Computed values

Within r2SCAN+rVV10, molybdenum-site arsenic in hexagonal MoTe₂ is found to have a closest arsenic–tellurium distance, charge state +1 of 2.70 Å, an off-center distance of the As dopant, charge state +1 of 0.99 Å, a closest arsenic–tellurium distance, charge state 0 of 2.69 Å, an off-center distance of the As dopant, charge state 0 of 0.96 Å, a closest arsenic–tellurium distance, charge state -1 of 2.69 Å and an off-center distance of the As dopant, charge state -1 of 0.94 Å.
Zinc-site arsenic in cubic ZnTe [F-43m] was studied in DD-RSH-CAM, where its closest arsenic–tellurium distance, charge state +1 equals 2.69 Å, its off-center distance of the As dopant, charge state +1 equals 0.16 Å, its closest arsenic–tellurium distance, charge state 0 equals 2.69 Å, its off-center distance of the As dopant, charge state 0 equals 0.94 Å, its closest arsenic–zinc distance, charge state -1 equals 2.47 Å and its off-center distance of the As dopant, charge state -1 equals 0.98 Å.
Within r2SCAN+rVV10, bismuth-site arsenic in rhombohedral Bi₂Te₃ is found to have a closest arsenic–tellurium distance, charge state 0 of 2.77 Å and an off-center distance of the As dopant, charge state 0 of 0.05 Å.
Within DD-RSH-CAM, arsenic on a lattice site in t-Te is found to have a closest arsenic–tellurium distance, charge state -1 of 2.65 Å and an off-center distance of the As dopant, charge state -1 of 0.04 Å.